First-principles data

* a bilayer of PtSSe (Se-Pt-S from the bottom) on PtSe2 midway between AbC AbC and AbC BcA stacking, sites lettered from the bottom, anions in capitals, strained to a common lattice: r2SCAN+rVV10 (remark: not checked against measurements) energy relative to AbC AbC stacking 22.92 meV per unit cell, interlayer spacing between the facing atomic planes 3.229 Å, electrostatic potential step (vacuum above minus below) -712.1 mV
* ZrSSe over SnS₂ (Se, Zr and S planes from the bottom up) at the AbC AbC/AbC BcA midpoint stacking, stacking listed bottom to top, anions in uppercase, layers strained to a common in-plane lattice constant: rev-vdW-DF2 (remark: not checked against measurements; sensitive to the choice of valence shells) energy relative to AbC AbC stacking 27.64 meV per unit cell, interlayer spacing between the facing atomic planes 3.094 Å
* a bilayer of BiTeBr (Te-Bi-Br from the bottom) in AbC BcA stacking, sites lettered from the bottom, anions in capitals: rev-vdW-DF2 (remark: not checked against measurements; sensitive to the choice of valence shells) energy relative to AbC AbC stacking 10.26 meV per unit cell, interlayer spacing between the facing atomic planes 3.132 Å
* a bilayer of PtSSe (Se-Pt-S from the bottom) on HfS2 with its upper layer shifted 5/12 of the cell's long diagonal from AbC CaB stacking, sites lettered from the bottom, anions in capitals, strained to a common lattice, AbC AbC is at 1/3: r2SCAN+rVV10 (remark: not checked against measurements) energy relative to AbC AbC stacking 10.61 meV per unit cell, interlayer spacing between the facing atomic planes 3.147 Å, electrostatic potential step (vacuum above minus below) -722.5 mV
* ZrSSe over SnSe₂ (S, Zr and Se planes from the bottom up) at the AbC AbC/AbC BcA midpoint stacking, stacking listed bottom to top, anions in uppercase, layers strained to a common in-plane lattice constant: HSE06-D3(BJ) on r2SCAN+rVV10 geometries (remark: not checked against measurements; sensitive to the layer spacing, which this method didn't relax) energy relative to AbC AbC stacking 31.83 meV per unit cell
* bilayer of HfSSe (Se-Hf-S from the bottom) on HfSSe (S-Hf-Se from the bottom) in AbC BcA stacking, bottom-up stacking notation, uppercase anions: rev-vdW-DF2 (remark: not checked against measurements; sensitive to the choice of valence shells) energy relative to AbC AbC stacking 28.97 meV per unit cell, interlayer spacing between the facing atomic planes 3.193 Å
* parallel bilayer of CdI2-type ZnBr2 on ZrSe2 midway between AbC AbC and AbC BcA stacking, stacking listed bottom to top, anions in uppercase, layers strained to a common in-plane lattice constant: rev-vdW-DF2 (remark: not checked against measurements; sensitive to the choice of valence shells) energy relative to AbC AbC stacking 19.53 meV per unit cell, interlayer spacing between the facing atomic planes 3.259 Å
* bilayer of BiTeCl (Te-Bi-Cl from the bottom) midway between AbC AbC and AbC BcA stacking, bottom-up stacking notation, uppercase anions: HSE06-D3(BJ) on r2SCAN+rVV10 geometries (remark: not checked against measurements; sensitive to the layer spacing, which this method didn't relax) energy relative to AbC AbC stacking 37.61 meV per unit cell
* heterobilayer of SnSSe over SnS₂, stacked AbC CaB, with atomic planes S, Sn, Se from the bottom up in the upper layer, stacking listed bottom to top, anions in uppercase, layers strained to a common in-plane lattice constant: HSE06-D3(BJ) on r2SCAN+rVV10 geometries (remark: not checked against measurements; sensitive to the layer spacing, which this method didn't relax) energy relative to AbC AbC stacking 119.55 meV per unit cell
* a parallel bilayer of CdI2-type ZnBr2 on PtSe2 midway between AbC AbC and AbC BcA stacking, sites lettered from the bottom, anions in capitals, strained to a common lattice: DFT-LDA (remark: not checked against measurements) energy relative to AbC AbC stacking 12.99 meV per unit cell, interlayer spacing between the facing atomic planes 3.160 Å, electrostatic potential step (vacuum above minus below) 209.2 mV
* AbC BcA-stacked parallel CdCl₂-on-SnSe₂ heterobilayer, stacking listed bottom to top, anions in uppercase, layers strained to a common in-plane lattice constant: rev-vdW-DF2 (remark: not checked against measurements; sensitive to the choice of valence shells) energy relative to AbC AbC stacking 4.22 meV per unit cell, interlayer spacing between the facing atomic planes 3.103 Å